According to DFT-PBEsol, the (110) surface plane of Bi1 In1 Ir1 [F-43m, no. 216] (thickness t = 4.6 Å) has a work function φ of 4.24 eV. According to TPSS, Hf1 O3 S1 Zr1 [Amm2, no. 38] (remark: doubtful: it includes the strain energy of another functional's geometry) has an energy of mixing ΔE_mix (reference states: HfZrO4 and HfZrS4, both in space group Cmmm) of 80.56 meV/atom. At the MS2 level, Ag substituting for Si (AgSi) (site 2 of 2) in O8 Si3 Sn1 [Cmmm, no. 65] (site fraction 1/6) (remark: doubtful: the moment doesn't fit the electron count, so bands are partly filled on this k-mesh) shows a net spin magnetisation per cell of 0.500 μ_B and a largest local magnetic moment (spin contribution) of 0.172 μ_B. At the SevenNet-0 (machine-learned potential) level, P substituting for O (PO) (next to 3 Mg and 3 Zn) in Mg1 O2 Zn1 [C2/m, no. 12] (site fraction 1/16) shows a ΔE_sub of 5.64 eV.